Simulation summary

diamond-cubic germanium, Li interstitial (Li_{i}), charge +1 by PBEsol (remark: the host's gap nearly or wholly closes in this functional) -> stretching force constant between Li and Ge (the 4 nearest Ge) 2.0 eV/Å², stretching force constant between Li and Ge (the 5th to 10th nearest Ge) 0.7 eV/Å²